Simulation summary

According to vdW-DF-cx+U, Gd2C (space group R-3m) has a density of states N(E) averaged over approximately EF ± 0.2 eV of 0.579 states/eV per atom, a ⟨vF⟩ of 3.080 10⁵ m/s, a spin polarization around the Fermi energy of -6.26 % and a maximum atom-resolved spin moment of 7.058 μB.
According to HSE06+BSE, BaGeO3 (space group R-3m) (on the lattice of BaSiO3) has a refractive index at 589 nm including excitonic effects of 1.988. In experiments on unstrained BaGeO3 (hexagonal), the refractive index is 1.726 (at 589 nm, greatest principal value).
At the DFT-PBEsol level, SmMn2Sn2 (space group I4/mmm) shows a volume per atom of 21.7 Å³ per atom.
At the SevenNet-l3i5 (machine-learned potential) level, ordered Sn0.1875Ge0.75Si0.0625 (space group R3m) (+1.6% biaxial strain in the (0001) plane) shows an elastic strain energy of 3.559 meV/atom and a mean in-plane stress (negative in compression) of 1.361 GPa.
At the vdW-DF2 level, GaAl2B5N8 (space group P3m1) shows a density of states N(E) averaged over approximately EF ± 0.4 eV of 0.094 states/eV per atom.
At the DFT-PBEsol level, ordered Sr2InZn3Sn1.5Ge2.5 (space group Fmm2) (-1.5% biaxial strain in the (001) plane) shows an elastic strain energy of 3.823 meV/atom and a mean in-plane stress (negative in compression) of -1.879 GPa.
According to LAK, AuSnBi (space group P-43m) (remark: doubtful) has a density of states N(E) averaged over approximately EF ± 0.4 eV of 0.526 states/eV per atom.
According to EAM (force field), FeCo3Ni12 (space group P4/mmm) has an elastic stiffness constant C44 of 119.1 GPa, a Poisson's ratio (Voigt–Reuss–Hill average) of 0.307, a longitudinal sound velocity vl (polycrystalline) of 5.610 km/s, a polycrystalline shear wave velocity of 2.958 km/s and an elastic Debye temperature θD of 442.9 K.
At the DD-r²SCANH level, SrO (space group P63/mmc) (-2% biaxial strain in the (11-20) plane) shows an onset energy of strong light absorption (abs. coeff. 10/μm) of 5.964 eV, an optical reflectance for 589 nm light of 8.464 %, a n(589 nm) of 1.821, an extinction coefficient κ (λ = 589 nm) of 0.000, a n(193 nm) of 2.142 and an extinction coefficient κ (λ = 193 nm) of 0.216. As measured, unstrained SrO (Fm-3m) has a refractive index of 1.87 (average index).
According to PBEsol+DMFT, CrCo2Ge (space group P4/mmm) (at 4 GPa) has a largest screened d-shell local moment in the paramagnetic phase of 2.807 μB and a largest equal-time local magnetic moment of any d shell of 3.214 μB.
At the RPA@PBEsol level, TaCoAl (space group P-62m) (remark: doubtful: it includes the strain energy of another functional's geometry) shows a ΔEf of -0.31 eV atom⁻¹.
At the MACE-MPA-0 (machine-learned potential) level, Ba2CdO3 (space group Pnma) shows a modulus of rigidity (Hill average) of 30.14 GPa, an E_VRH of 79.13 GPa, a Poisson's ratio (Voigt–Reuss–Hill average) of 0.313, a longitudinal sound velocity vl (polycrystalline) of 4.178 km/s, a polycrystalline shear wave velocity of 2.181 km/s and an elastic Debye temperature θD of 272.2 K.
According to DFT-r2SCAN, B4PNSb2 (space group Pmm2) has a density of states N(E) averaged over approximately EF ± 0.2 eV of 0.059 states/eV per atom.
According to DFT-HSE06, Ba2Cu2Te2Se (space group C2/m) has a computed lowest direct bandgap of 2.069 eV.
According to r²SCAN+D3(BJ), C2H8N4O3 (space group P21/c) (at 2 GPa) has a reciprocal of the direction-averaged inverse hole effective mass of 3.152 m0.
According to MACE-MPA-0 (machine-learned potential), Ag4Cd2Sn2SOTe6 (space group Cm) (remark: without LO-TO splitting) has a highest optical phonon frequency at Γ of 420 cm-1.